Computed values

Q: What does HSE06 give for Sr2MnTiO6 in P4/mmm?
A: The calculated band-gap energy is 1.7 eV.

Task: estimate the r2SCAN+rVV10 result for SnN<sub>2</sub>Te<sub>2</sub> in C2/m.
Answer: calculated band-gap energy 0.0 eV

Task: estimate the HSE06 result for Fr<sub>2</sub>KC<sub>2</sub>O<sub>6</sub> in C2/m.
Answer: calculated band-gap energy 0.1 eV

Q: What does HSE06 give for Fe<sub>2</sub>Ba<sub>3</sub>O<sub>8</sub> in C2/m?
A: The calculated band-gap energy is 1.6 eV.

Q: What does r²SCAN give for SnTlPt<sub>2</sub> in Pmmn?
A: The calculated band-gap energy is 0.0 eV.

Task: estimate the HSE06 result for CrNiTe<sub>2</sub> in P2<sub>1</sub>/c.
Answer: calculated band-gap energy 0.0 eV

Task: estimate the GW (G0W0 from r2SCAN) result for GaAl2Sb3 in Cc.
Answer: calculated band-gap energy 1.8 eV

Q: What does HSE06 give for Rb3Ba2RhO6 in C2/m?
A: The calculated band-gap energy is 1.5 eV.